DFT results

Within LDA, a sheet of HfZrS4 (+3% biaxial strain in its plane) is found to have an electron affinity of 5.35 eV. Within r²SCAN, a free-standing 2D crystal of CrOCl (in-plane εxx = εyy = +1.6%) is found to have an electron affinity of 4.77 eV. Within PBE+rVV10L, a free-standing 2D crystal of CdGeI₆ (in-plane εxx = εyy = -0.8%) is found to have an electron affinity of 5.60 eV. A free-standing 2D crystal of InSe (in-plane εxx = εyy = +1%) was studied in vdW-DF-cx, where its electron affinity equals 4.56 eV. Within r²SCAN, a free-standing 2D crystal of GeSSe (using the HfSSe cell parameters) (remark: doubtful) is found to have an electron affinity of 6.23 eV. Within PW91, a free-standing 2D crystal of ZrSeTe (in-plane εxx = εyy = +2%) is found to have an electron affinity of 4.88 eV. Within LDA, a sheet of GeS is found to have an electron affinity of 3.52 eV. Within LDA, a free-standing 2D crystal of InS is found to have an electron affinity of 4.79 eV. Within PBEsol, a free-standing 2D crystal of CdTeMoO₆ (uniaxial strain εyy = -3%, y in-plane and ⊥ shortest lattice vector) is found to have an electron affinity of 4.88 eV. Within PBE, a free-standing 2D crystal of Zn₂PBr (remark: doubtful) is found to have an electron affinity of 3.55 eV. Within HSE06@PBE, a free-standing 2D crystal of ordered MoSe₀.₅S₁.₅ (uniaxially strained by +1.6% along a shortest lattice vector) is found to have an electron affinity of 3.69 eV. Within HSE06@PBE, a free-standing 2D crystal of GeI₂ is found to have an electron affinity of 3.31 eV. Within WC, a free-standing 2D crystal of ordered GaSe₀.₅S₀.₅ (remark: doubtful) is found to have an electron affinity of 3.97 eV. A free-standing 2D crystal of AuCl (in-plane εxx = εyy = +1%) was studied in PBE, where its electron affinity equals 3.54 eV. Within PBE, a free-standing 2D crystal of ordered WS₁.₅Se₀.₅ (in-plane εxx = εyy = +1.5%) (remark: doubtful) is found to have an electron affinity of 3.84 eV. Within PBE, a free-standing 2D crystal of BN (in-plane εxx = εyy = +2.25%) is found to have an electron affinity of 1.42 eV. A free-standing 2D crystal of ordered In₀.₇₅Ga₀.₂₅Se was studied in PBE (remark: doubtful), where its electron affinity equals 4.53 eV. A sheet of In4Se3S was studied in HSE06@PBE (remark: doubtful), where its electron affinity equals 4.22 eV. Within LAK, a free-standing 2D crystal of SnBiSbTe₄ (uniaxial strain εyy = +1%, y in-plane and ⊥ shortest lattice vector) (remark: doubtful) is found to have an electron affinity of 4.18 eV. Within MS2, a free-standing 2D crystal of Li₄OI₂ (in-plane εxx = εyy = +1.5%) is found to have an electron affinity of 1.16 eV. A free-standing 2D crystal of PtO₂ was studied in PBE, where its electron affinity equals 5.60 eV. A sheet of InGaSSe was studied in r²SCAN+D4 (remark: doubtful), where its electron affinity equals 4.26 eV. Within WC, a free-standing 2D crystal of SnO is found to have an electron affinity of 2.30 eV. A free-standing 2D crystal of CdSn₃O₄ (uniaxial strain εyy = +2%, y in-plane and ⊥ shortest lattice vector) was studied in HSE06@PBE (remark: doubtful), where its electron affinity equals 2.46 eV. A sheet of Ge2S3Se (on the lattice of Sn2S3Se) was studied in PBE (remark: doubtful), where its electron affinity equals 6.19 eV. Within HSE06@PBE, a free-standing 2D crystal of Bi₂S₃ is found to have an electron affinity of 5.18 eV. Within WC, a free-standing 2D crystal of RbF is found to have an electron affinity of 0.75 eV. A free-standing 2D crystal of As₂Se₃ (uniaxially strained by +1.2% along a shortest lattice vector) was studied in PBEsol, where its electron affinity equals 4.56 eV. Within PBEsol, a free-standing 2D crystal of ordered BiInSe₁.₅Te₀.₅S (remark: doubtful) is found to have an electron affinity of 4.79 eV. Within PBEsol, a free-standing 2D crystal of SnZnSSe (uniaxial strain εyy = -2%, y in-plane and ⊥ shortest lattice vector) (remark: doubtful) is found to have an electron affinity of 4.69 eV. A free-standing 2D crystal of GeSe was studied in PBEsol+SOC, where its electron affinity equals 3.46 eV. A sheet of Mo2SSe3 was studied in WC (remark: doubtful), where its electron affinity equals 4.05 eV.